Q: What does r2SCAN+U give for AgCu2MgO2(SeO4)2 [P1]?
A: The Ag 4d orbital occupancy per atom is 9.9, the occupied Ag 4d band centre relative to the VBM is -1.17 eV, the Cu 3d orbital occupancy per atom is 9.1, the occupied Cu 3d band centre relative to the VBM is -3.85 eV, the Se 4p orbital occupancy per atom is 1.4 and the occupied Se 4p band centre relative to the VBM is -6.71 eV.

Task: estimate the r2SCAN+rVV10 result for C8H12Br2O4 [P2_1/c].
Answer: C 2p orbital occupancy per atom 2.7, occupied C 2p band centre relative to the VBM -4.54 eV, H 1s orbital occupancy per atom 0.7, occupied H 1s band centre relative to the VBM -4.62 eV, O 2p orbital occupancy per atom 4.4 and occupied O 2p band centre relative to the VBM -3.28 eV

Q: What does r2SCAN meta-GGA give for BaSrLuBiO6 [Pc]?
A: The Bi 6s orbital occupancy per atom is 1.0, the occupied Bi 6s band centre relative to the VBM is -8.42 eV, the Bi 6p orbital occupancy per atom is 1.1, the occupied Bi 6p band centre relative to the VBM is -3.82 eV, the O 2p orbital occupancy per atom is 5.1 and the occupied O 2p band centre relative to the VBM is -1.60 eV.

Task: estimate the r2SCAN+rVV10 result for C18H15Cl2N3O2 [P-1].
Answer: N 2p orbital occupancy per atom 3.1, occupied N 2p band centre relative to the VBM -5.44 eV, Cl 3p orbital occupancy per atom 5.1 and occupied Cl 3p band centre relative to the VBM -3.49 eV

Task: estimate the r2SCAN meta-GGA result for Sc2ZrZn2 [P4/mbm].
Answer: Sc 3d orbital occupancy per atom 2.0, band center ε_3d − EF of occupied Sc states -1.29 eV, Zr 4d orbital occupancy per atom 3.3, band center ε_4d − EF of occupied Zr states -1.02 eV, Zn 3d orbital occupancy per atom 9.9 and band center ε_3d − EF of occupied Zn states -7.19 eV

Task: estimate the r2SCAN meta-GGA result for CaSn3 [P4mm].
Answer: Sn 5s orbital occupancy per atom 1.7, band center ε_5s − EF of occupied Sn states -6.96 eV, Sn 5p orbital occupancy per atom 2.7 and band center ε_5p − EF of occupied Sn states -2.95 eV

Task: estimate the r2SCAN meta-GGA result for La2Pd9Sb3 [Cmcm].
Answer: Sb 5s orbital occupancy per atom 1.5, band center ε_5s − EF of occupied Sb states -10.38 eV, Sb 5p orbital occupancy per atom 3.4 and band center ε_5p − EF of occupied Sb states -4.06 eV

Task: estimate the r2SCAN meta-GGA result for CoRuRh2Ir4 [P2/m].
Answer: Co 3d orbital occupancy per atom 7.6, band center ε_3d − EF of occupied Co states -2.73 eV, Ru 4d orbital occupancy per atom 7.2, band center ε_4d − EF of occupied Ru states -3.16 eV, Rh 4d orbital occupancy per atom 8.2 and band center ε_4d − EF of occupied Rh states -3.20 eV